Simulation summary

Crystal	Space group	Case	Method	Result
Cu1 Ga2 Lu1	Cmcm	(112) surface	DFT (r2SCAN)	surface energy 1.2 J/m2
Al2 C1 N1 V4	P-3m1	(10-10) surface	RPBE	adsorption energy of CO by RPBE -1.22 eV